## initially clean Co(0001) after adsorption of 9.5 Cl atoms per nm², surface area of 0.63 nm² per cell
RPBE//r2SCAN+rVV10 results
remark: r2SCAN+rVV10 missed its lab check on level shifts
Φ: 5.07 eV
Φ(modified) − Φ(unmodified): 0.25 eV